Q: What does r2SCAN molecular dynamics give for one impact of a neutral 35 eV Ar atom on fluorinated monoclinic HfO2(-111), with 18.3 F per nm² (incident along the normal, aimed at a point 0.1 Å from the highest Hf atom, on a line that passes 0.54 Å from F 1.8 Å above the top and 0.10 Å from Hf at the top, slab at 0 K, depths below the host's highest atom, negative above it) (remark: one trajectory, not a mean)?
A: The kinetic energy carried by the projectile 36 fs into the trajectory is 5.92 eV, the kinetic energy carried by the projectile 49.5 fs into the trajectory is 3.65 eV, the kinetic energy carried by the projectile 78.9 fs into the trajectory is 4.38 eV, the kinetic energy carried by the projectile 106.6 fs into the trajectory is 4.89 eV, the kinetic energy carried by the projectile 146.3 fs into the trajectory is 4.99 eV and the kinetic energy carried by the projectile 172.2 fs into the trajectory is 4.98 eV.

Q: What does r2SCAN molecular dynamics give for one impact of a neutral 14.3 eV Xe atom on bare Pt(111) (incident at 45° from the normal, on a line that passes 1.59 Å from Pt at the top and 1.69 Å from Pt at the top, slab at 0 K, depths below the host's highest atom, negative above it) (remark: one trajectory, not a mean)?
A: The kinetic energy carried by the projectile 83.9 fs into the trajectory is 8.94 eV, the kinetic energy carried by the projectile 91.2 fs into the trajectory is 7.97 eV, the kinetic energy carried by the projectile 130.7 fs into the trajectory is 7.40 eV, the kinetic energy carried by the projectile 168.8 fs into the trajectory is 8.30 eV, the kinetic energy carried by the projectile 224.5 fs into the trajectory is 8.36 eV and the kinetic energy carried by the projectile 261.6 fs into the trajectory is 8.29 eV.

Task: estimate the r2SCAN molecular dynamics result for one impact of a neutral 15 eV Ar atom on Si(100)-(2×1) surface with all dimers doubly occupied by Br (one per dimer atom) (incident along the normal, aimed at a point 0.1 Å from the middle of the widest gap between the top atoms, on a line that passes 1.90 Å from Si 1.2 Å below the top and 0.15 Å from Si 2.5 Å below the top, slab at 0 K, depths below the host's highest atom, negative above it) (remark: the total energy wasn't well conserved; one trajectory, not a mean).
Answer: kinetic energy carried by the projectile 1.3 fs into the trajectory 15.04 eV, kinetic energy carried by the projectile 8.9 fs into the trajectory 15.01 eV, kinetic energy carried by the projectile 16.6 fs into the trajectory 14.71 eV, kinetic energy carried by the projectile 24.4 fs into the trajectory 13.84 eV, kinetic energy carried by the projectile 32.5 fs into the trajectory 12.77 eV and kinetic energy carried by the projectile 40.8 fs into the trajectory 12.64 eV

Q: What does r2SCAN molecular dynamics give for one impact of a neutral 25 eV Cl atom on Ru(0001) without adsorbates (θi = 0° from the normal, aim point 0.1 Å off the topmost Ru, impact parameter b = 0.10 Å (top Ru) and 1.48 Å (Ru, 2.0 Å deep), T_slab = 0 K, depth = 0 at the topmost host atom, positive downward) (remark: one trajectory, not a mean)?
A: The kinetic energy carried by the projectile 0.7 fs into the trajectory is 26.77 eV, the kinetic energy carried by the projectile 5.9 fs into the trajectory is 27.84 eV, the kinetic energy carried by the projectile 11 fs into the trajectory is 28.19 eV, the kinetic energy carried by the projectile 16.4 fs into the trajectory is 16.41 eV, the kinetic energy carried by the projectile 19.6 fs into the trajectory is 1.57 eV and the kinetic energy carried by the projectile 29.2 fs into the trajectory is 8.17 eV.

Task: estimate the r2SCAN molecular dynamics result for one impact of a neutral 25 eV He atom on 1L-MoS2 (incident along the normal, aimed at a point 0.1 Å from the highest Mo atom, on a line that passes 1.77 Å from S at the top and 1.80 Å from S at the top, slab at 0 K, depths below the host's highest atom, negative above it) (remark: one trajectory, not a mean).
Answer: kinetic energy carried by the projectile 0.4 fs into the trajectory 24.95 eV, kinetic energy carried by the projectile 2.3 fs into the trajectory 24.66 eV, kinetic energy carried by the projectile 4.2 fs into the trajectory 23.45 eV, kinetic energy carried by the projectile 6.1 fs into the trajectory 20.12 eV, kinetic energy carried by the projectile 8.3 fs into the trajectory 15.27 eV and kinetic energy carried by the projectile 10.2 fs into the trajectory 0.36 eV

Task: estimate the r2SCAN molecular dynamics result for one impact of a neutral 25 eV Ar atom on Si3N4 (amorphous, with F and NH, rearranged) (incident along the normal, aimed at a point 0.1 Å from the middle of the widest gap between the top atoms, on a line that passes 0.24 Å from H 1.7 Å below the top and 0.37 Å from N 2.5 Å below the top, slab at 0 K, depths below the host's highest atom, negative above it) (remark: the total energy wasn't well conserved; one trajectory, not a mean; a learned potential made the glass).
Answer: kinetic energy carried by the projectile 1.2 fs into the trajectory 25.05 eV, kinetic energy carried by the projectile 7.1 fs into the trajectory 24.98 eV, kinetic energy carried by the projectile 13 fs into the trajectory 23.88 eV, kinetic energy carried by the projectile 19.7 fs into the trajectory 17.46 eV, kinetic energy carried by the projectile 24.3 fs into the trajectory 10.84 eV and kinetic energy carried by the projectile 27.8 fs into the trajectory 7.09 eV

Q: What does r2SCAN molecular dynamics give for one impact of a neutral 15 eV He atom on bare W(100) (incident along the normal, on a line that passes 0.53 Å from W at the top and 1.73 Å from W 1.5 Å below the top, slab at 0 K, depths below the host's highest atom, negative above it) (remark: one trajectory, not a mean)?
A: The kinetic energy carried by the projectile 0.5 fs into the trajectory is 14.97 eV, the kinetic energy carried by the projectile 2.9 fs into the trajectory is 14.91 eV, the kinetic energy carried by the projectile 5.3 fs into the trajectory is 14.76 eV, the kinetic energy carried by the projectile 7.8 fs into the trajectory is 13.63 eV, the kinetic energy carried by the projectile 10.5 fs into the trajectory is 2.90 eV and the kinetic energy carried by the projectile 11.5 fs into the trajectory is 4.24 eV.

Task: estimate the r2SCAN molecular dynamics result for one impact of a neutral 5 eV Ar atom on (0001) surface of graphite (incidence angle 45° from the surface normal, impact parameters 2.00 and 1.01 Å to two top-layer C atoms, slab at 0 K, at peak force on the projectile) (remark: the total energy wasn't well conserved; one trajectory, not a mean).
Answer: instantaneous projectile kinetic energy 2.61 eV